Simulation summary

compound	symmetry	case	method	result
orthorhombic Ta₂LaN₄	Cmcm, no. 63	Lu_La, 1 in 6	PBEsol	density of states within about 0.4 eV of the Fermi level 0.171 states/eV per atom
Ba2Mg3Ag	R-3m	neutral Mg vacancy, 24-atom cell	TASK	density of states within about 0.4 eV of the Fermi level 0.722 states/eV per atom
L12 Co₃Nb	Pm3̄m, no. 221	-	HSE06	density of states within about 0.4 eV of the Fermi level 0.414 states/eV per atom
hexagonal Ag₃Pd	P6₃/mmc, no. 194	Pt_Ag, 1 in 18	MS-B86bl	density of states within about 0.4 eV of the Fermi level 0.345 states/eV per atom
tetragonal Bi₂PrO₄I	P4/mmm, no. 123	-	MS0	density of states within about 0.4 eV of the Fermi level 0.255 states/eV per atom; spin polarisation near the Fermi level 94.99 %; largest spin moment on one atom 1.862 μB
Pt3Al	P4/mbm	-	OFR2	density of states within about 0.4 eV of the Fermi level 0.535 states/eV per atom
tetragonal RuWTaTi	P4mm, no. 99	Hf_Ti, 1 in 8	optB86b-vdW	density of states within about 0.4 eV of the Fermi level 0.587 states/eV per atom
cubic InMnV₆	Pm3̄, no. 200	neutral Va_Mn, 32-atom cell	r2SCAN	density of states within about 0.4 eV of the Fermi level 1.002 states/eV per atom
monoclinic Co₂Fe₇WVTi	Cm, no. 8	-	PBEsol	density of states within about 0.4 eV of the Fermi level 1.308 states/eV per atom; spin polarisation near the Fermi level -20.27 %; largest spin moment on one atom 1.039 μB; energy of mixing from TiVWCo9 and TiVWFe9 in the R3m structure -0.563 meV/atom
LaScC	Pmmn	Ba substituting for La, 1 in 12	HSE06	density of states within about 0.4 eV of the Fermi level 0.574 states/eV per atom
CaCu4P2	R-3m	O substituting for P, 1 in 8	PBEsol	density of states within about 0.4 eV of the Fermi level 0.212 states/eV per atom
tetragonal InPd₂SrSi	P4/nmm, no. 129	neutral Pd_In, 30-atom cell	HSE06	density of states within about 0.4 eV of the Fermi level 0.420 states/eV per atom
orthorhombic ReNb₂TaS₈	Imm2, no. 44	-	BEEF-vdW	density of states within about 0.4 eV of the Fermi level 0.398 states/eV per atom
hexagonal Al₆ZrSc₂	P6/mmm, no. 191	Ti_Zr, 1 in 6	optPBE-vdW	density of states within about 0.4 eV of the Fermi level 0.407 states/eV per atom
Sc2SeS	P63/mmc	(11-20) surface, 3.7 Å film	r2SCAN	density of states within about 0.4 eV of the Fermi level 0.640 states/eV per atom
trigonal Al₃NiY₃Ge₂	P31m, no. 157	Si_Ge, 1 in 6	AM05	density of states within about 0.4 eV of the Fermi level 0.448 states/eV per atom
SrNbIr	P4/nmm	-	HSE06	density of states within about 0.4 eV of the Fermi level 0.611 states/eV per atom
tetragonal NiPd₃	P4/mmm, no. 123	neutral v_Ni, 32-atom cell	PBEsol	density of states within about 0.4 eV of the Fermi level 1.475 states/eV per atom; spin polarisation near the Fermi level -32.93 %; net spin moment of the cell 12.88 μB; largest spin moment on one atom 0.940 μB
rhombohedral Ga₅Ba₆N	R3̄c, no. 167	neutral N_Ga (4-fold site), 24-atom cell	HLE17	density of states within about 0.4 eV of the Fermi level 0.578 states/eV per atom
orthorhombic W₄MoTa₃B₄	Amm2, no. 38	-	r2SCAN	density of states within about 0.4 eV of the Fermi level 0.389 states/eV per atom; energy of mixing from TaWB and MoWB in the P4/mbm structure -6.905 meV/atom
monoclinic Sn₂Ge₃C	Cm, no. 8	-	r2SCAN-L	density of states within about 0.4 eV of the Fermi level 0.147 states/eV per atom
tetragonal RhRuZrMg	P4mm, no. 99	neutral Ru_Mg, 32-atom cell	r2SCAN	density of states within about 0.4 eV of the Fermi level 0.481 states/eV per atom
monoclinic Ni₂Pt₂W	C2/m, no. 12	neutral v_W, 30-atom cell	r2SCAN+rVV10	density of states within about 0.4 eV of the Fermi level 1.052 states/eV per atom
tetragonal SnAg₈	I4/mmm, no. 139	Pb_Ag (next to 10 Ag and 2 Sn), 1 in 24	LDA	density of states within about 0.4 eV of the Fermi level 0.276 states/eV per atom
tetragonal Al₄Pd₃Ca₂Ge	P4̄m2, no. 115	Si_Al (site 3 of 3), 25% Si	r2SCAN	density of states within about 0.4 eV of the Fermi level 0.419 states/eV per atom
cubic Al₂Mo₃C	P4₁32, no. 213	Cd_Mo, 1 in 12	r2SCAN	density of states within about 0.4 eV of the Fermi level 0.554 states/eV per atom
monoclinic Nb₂Zr₄C₃N₃	C2/m, no. 12	-	PBEsol	density of states within about 0.4 eV of the Fermi level 0.266 states/eV per atom
monoclinic Rh₂CoFeAs₄	Cc, no. 9	-	r2SCAN	density of states within about 0.4 eV of the Fermi level 0.437 states/eV per atom; energy of mixing from CoRhAs2 and FeRhAs2 in the Pmn21 structure -6.690 meV/atom
orthorhombic AlNi₂Pt₃	Cmmm, no. 65	-	PBEsol	density of states within about 0.4 eV of the Fermi level 1.136 states/eV per atom; spin polarisation near the Fermi level -28.81 %; shear modulus (Hill average) 89.90 GPa; Young's modulus (Hill average) 239.3 GPa; largest spin moment on one atom 0.555 μB; Poisson's ratio (Hill average) 0.331
trigonal Sn₄Ni₃Pt₂	P3m1, no. 156	neutral Sn_Pt (8-fold site), 36-atom cell	r2SCAN+rVV10	density of states within about 0.4 eV of the Fermi level 0.429 states/eV per atom
hexagonal Zn₃Pd₂Sc	P6/mmm, no. 191	Pt_Pd, 8.33% Pt	HSEsol	density of states within about 0.4 eV of the Fermi level 0.435 states/eV per atom
rhombohedral Zr₃HfC₄	R3̄m, no. 166	N_C (next to 6 Zr), 1 in 16	PBEsol	density of states within about 0.4 eV of the Fermi level 0.160 states/eV per atom